Calculated properties

DFT (r2SCAN) gives β-tin-type InSb (I-4m2, No. 119) a formation energy of 0.0 eV/atom. In the lab, InSb (zincblende, F-43m) shows a formation enthalpy of -29.3 kJ/mol, or -0.152 eV/atom (298 K).

r2SCANh predicts that CaCuScC3N6 (P63, No. 173) has a calculated band gap of 2.9 eV.

the Bethe-Salpeter equation (on r2SCAN's bands, from HSE06's gap) predicts that Pb3PF11 (P1, No. 1) (gap: HSE06) has a photon energy of the first bright exciton (counted from HSE06's gap) of 5.11 eV.

DFT (r2SCAN) gives AuNi4Eu (F-43m, No. 216) a density of 11.31 g/cm³, an energy above competing phases of 164 meV/atom, a cohesive energy of 4.16 eV/atom and a states at Fermi level of 1.43 per eV per atom.

DFT (r2SCAN) gives Mn2LiTe2I (Cmc21, No. 36) a largest altermagnetic splitting of 0.27 eV, a mean altermagnetic splitting of 0.020 eV and a lead of the best altermagnetic order over the best other of 1.3 meV per magnetic atom.

DFT (PBE) gives LaYB8 (Cmmm) a calculated band gap of 0.0 eV.

DFT (r2SCAN) gives IrBe2 (P-62m) a density of 11.67 g/cm³, an energy above competing phases of 45 meV/atom, a cohesive energy of 5.47 eV/atom and a states at Fermi level of 0.19 per eV per atom.

DFT (r2SCAN) gives MnMg2BaS4 (I-42m, No. 121) a formation energy of -1.6 eV/atom.

r2SCANh predicts that Be2ZnN2 (P42/nmc, No. 137) has a magnetic moment of 0.0 μB/atom.

DFT (r2SCAN) predicts that B3PO3 (R3, No. 146) has a density of 1.94 g/cm³, an energy above competing phases of 320 meV/atom and a cohesive energy of 5.99 eV/atom.

DFT (r2SCAN) predicts that MoSi2-type PdTi2 (I4/mmm, No. 139) has a formation energy of -0.5 eV/atom.

DD-r2SCANH predicts that Al3BP4O16 (I-4) has a calculated band gap of 11.0 eV.

DFT (r2SCAN) gives TaOsRb2O6 (Fm-3m, No. 225) a density of 8.36 g/cm³ and a cohesive energy of 5.55 eV/atom.

DFT (r2SCAN) gives RbO3 (P21, No. 4) a density of 3.15 g/cm³, an energy above competing phases of 44 meV/atom and a cohesive energy of 2.98 eV/atom.

r2SCAN linear response gives Ga3MnLa (I-4m2, No. 119) (transition: Curie) a mean-field Curie temperature by linear response of 836 K, a Curie-Weiss temperature by linear response of 836 K, a magnon bandwidth by linear response of 140 meV and a spin-wave stiffness by linear response of 635 meV Å².

r2SCAN+rVV10 predicts that CuBiRa2Se4 (Cmc21, No. 36) has a magnetic moment of 0.0 μB/atom.